According to r2SCAN+U, Sr2FeWO6 (P-1, triclinic) has a m*_DOS (electrons) of 3.0 m_0, an electron effective density of states (Nc) at room temperature of 1.3e+20 cm⁻³, an energy of the next same-spin conduction band above the lowest conduction band of 0.00 eV, a mh of 27 m_0, a mdh* of 17 m_0 and a NV (300 K) of 1.7e+21 cm⁻³.
At the DFT-r2SCAN level, YPaN2Te (I4mm, tetragonal) shows a m*_DOS (electrons) of 3.3 m_0, an electron effective density of states (Nc) at room temperature of 1.5e+20 cm⁻³, an energy offset of the second conduction band from the first of 0.08 eV, a mh of 0.45 m_0, a mdh* of 2.6 m_0 and a NV (300 K) of 1e+20 cm⁻³.
According to r2SCAN+rVV10, C28H34N8O8S2 (P-1, triclinic) has a m*_DOS (electrons) of 7.9 m_0, an electron effective density of states (Nc) at room temperature of 5.6e+20 cm⁻³, an energy offset of the second conduction band from the first of 1.49 eV, a mdh* of 16 m_0, a NV (300 K) of 1.6e+21 cm⁻³ and a VB1–VB2 splitting of 0.21 eV.
According to DFT-r2SCAN, CsTl2F7 (Cmmm, orthorhombic) has a m*_DOS (electrons) of 0.43 m_0, an electron effective density of states (Nc) at room temperature of 7e+18 cm⁻³, an energy offset of the second conduction band from the first of 2.44 eV, a mh of 6.4 m_0, a mdh* of 15 m_0 and a NV (300 K) of 1.4e+21 cm⁻³.
According to DFT-r2SCAN, PaGeO4Cl (C2/m) has a m*_DOS (electrons) of 30 m_0, an electron effective density of states (Nc) at room temperature of 4.2e+21 cm⁻³, an energy offset of the second conduction band from the first of 0.00 eV, a mh of 1.9 m_0, a mdh* of 9.4 m_0 and a NV (300 K) of 7.2e+20 cm⁻³.
At the r2SCAN+rVV10 level, C5H4Cl2N2O (Pna2_1, orthorhombic) shows a m*_DOS (electrons) of 11 m_0, an electron effective density of states (Nc) at room temperature of 9.8e+20 cm⁻³, an energy offset of the second conduction band from the first of 0.00 eV, a mh of 5.4 m_0, a mdh* of 10 m_0 and a NV (300 K) of 8.4e+20 cm⁻³.
According to r2SCAN+rVV10, Rb3Mg2PaSe6 (C2/m) has a m*_DOS (electrons) of 27 m_0, an electron effective density of states (Nc) at room temperature of 3.4e+21 cm⁻³, an energy offset of the second conduction band from the first of 0.17 eV, a mh of 1.3 m_0, a mdh* of 2.5 m_0 and a NV (300 K) of 1e+20 cm⁻³.
According to r2SCAN+rVV10, CaY2Po4 (P2/m, monoclinic) has a m*_DOS (electrons) of 0.57 m_0, an electron effective density of states (Nc) at room temperature of 1.1e+19 cm⁻³, an energy offset of the second conduction band from the first of 0.07 eV, a mh of 0.39 m_0, a mdh* of 0.48 m_0 and a NV (300 K) of 8.4e+18 cm⁻³.
At the r2SCAN+rVV10 level, C9H14GdN3O10 (P-1, triclinic) shows a m*_DOS (electrons) of 18 m_0, an electron effective density of states (Nc) at room temperature of 1.9e+21 cm⁻³, an energy of the next same-spin conduction band above the lowest conduction band of 0.00 eV, an energy separation to the opposite-spin conduction band minimum of 0.37 eV, a mh of 15 m_0 and a mdh* of 9.4 m_0.
According to DFT-r2SCAN, CaMgSi (P-62m) has a m*_DOS (electrons) of 0.21 m_0, an electron effective density of states (Nc) at room temperature of 2.4e+18 cm⁻³, an energy offset of the second conduction band from the first of 1.39 eV, a mh of 0.26 m_0, a mdh* of 0.35 m_0 and a NV (300 K) of 5.3e+18 cm⁻³.
According to r2SCAN+rVV10, Cs3TlSe3 (C2/m) has a m*_DOS (electrons) of 0.40 m_0, an electron effective density of states (Nc) at room temperature of 6.3e+18 cm⁻³, an energy offset of the second conduction band from the first of 0.36 eV, a mh of 3.5 m_0, a mdh* of 7.6 m_0 and a NV (300 K) of 5.2e+20 cm⁻³.
At the r2SCAN+rVV10 level, AgCu2TaSe4 (P-42m, tetragonal) shows a m*_DOS (electrons) of 1.1 m_0, an electron effective density of states (Nc) at room temperature of 2.9e+19 cm⁻³, an energy offset of the second conduction band from the first of 0.51 eV, a mh of 0.79 m_0, a mdh* of 1.4 m_0 and a NV (300 K) of 4.2e+19 cm⁻³.
According to r2SCAN+rVV10, K2SmP2S7 (C2, monoclinic) has a m*_DOS (electrons) of 2.4 m_0, an electron effective density of states (Nc) at room temperature of 9.1e+19 cm⁻³, an energy offset of the second conduction band from the first of 0.12 eV, a mh of 1.6 m_0, a mdh* of 3.0 m_0 and a NV (300 K) of 1.3e+20 cm⁻³.
According to DFT-r2SCAN, BaLa2F8 (C2/m, monoclinic) has a m*_DOS (electrons) of 42 m_0, an electron effective density of states (Nc) at room temperature of 6.8e+21 cm⁻³, an energy offset of the second conduction band from the first of 0.00 eV, a mh of 2.3 m_0, a mdh* of 6.9 m_0 and a NV (300 K) of 4.5e+20 cm⁻³.
At the DFT-r2SCAN level, Ba3Si3ON5Cl (Cc) shows a m*_DOS (electrons) of 0.64 m_0, an electron effective density of states (Nc) at room temperature of 1.3e+19 cm⁻³, an energy offset of the second conduction band from the first of 0.83 eV, a mh of 1.0 m_0, a mdh* of 1.7 m_0 and a NV (300 K) of 5.6e+19 cm⁻³.
According to DFT-r2SCAN, Sr2V2O7 (C2/m) has a m*_DOS (electrons) of 8.1 m_0, an electron effective density of states (Nc) at room temperature of 5.7e+20 cm⁻³, an energy offset of the second conduction band from the first of 0.00 eV, a mh of 3.9 m_0, a mdh* of 4.0 m_0 and a NV (300 K) of 2e+20 cm⁻³.